crystal	space group	case	theory	result
Sn2AlNb5(110)	I4/mcm	Nb2Sn2-terminated, with 2 Nb beneath and, on the other side, terminated by 2 Nb, with Sn beneath	DFT (r2SCAN)	mean surface energy 1.95 J/m²; mean tensile surface stress averaged over directions 3.1 N/m
LiVO(PO4) (lithium vanadium oxyphosphate)	Pnma	(100) surface, O-terminated, with O, 2 Li and O beneath and, on the other side, O-terminated, with O2P beneath	r2SCAN+U	mean surface energy 1.06 J/m²; filled surface states above valence top 0.25 eV; empty surface states below conduction bottom 0.42 eV; mean tensile surface stress averaged over directions 1.8 N/m
ErZn2	Imma	(101) surface, ending in Er over Er and, on the other side, ending in 2 Zn over 2 Zn	DFT (r2SCAN)	mean surface energy 1.54 J/m²; mean tensile surface stress averaged over directions 0.2 N/m
CoNd2BaO5(013)	Immm	O-terminated, with O and Nd beneath and, on the other side, CoO-terminated, with O beneath	r2SCAN+U	mean surface energy 0.92 J/m²; mean tensile surface stress averaged over directions 2.1 N/m
Ti2GeSi	Amm2	(001) surface, ending in Si over Ti and, on the other side, ending in Ge over Ti	DFT (r2SCAN)	mean surface energy 1.57 J/m²; mean tensile surface stress averaged over directions 3.1 N/m
Pd2TiIn	Fm-3m	(111) surface, ending in Ti over Pd and, on the other side, ending in Pd over In	DFT (r2SCAN)	mean surface energy 1.62 J/m²; mean tensile surface stress averaged over directions 1.2 N/m
AuCo2Ge4(10-14)	R-3m	Ge-terminated, with CoGe beneath and, on the other side, Au-terminated, with Ge beneath	DFT (r2SCAN)	mean surface energy 1.12 J/m²; mean tensile surface stress averaged over directions 0.2 N/m
ordered BeGeAs1.5P0.5(11-1)	C2	GeAs-terminated, with BeAs beneath and, on the other side, As-terminated, with BeGe beneath	DFT (r2SCAN)	mean surface energy 0.96 J/m²; empty surface states below conduction bottom 0.52 eV; mean tensile surface stress averaged over directions 0.6 N/m